hybrid DFT (HSE06) gives Fe on the In site in ordered In0.25Al0.75P (P-43m) (an ordered alloy) a nearest-neighbour Fe–P distance, charge state 0 of 2.38 Å, a Fe displacement from the ideal lattice site, charge state 0 of 0.01 Å, a nearest-neighbour Fe–P distance, charge state -1 of 2.40 Å and a Fe displacement from the ideal lattice site, charge state -1 of 0.01 Å.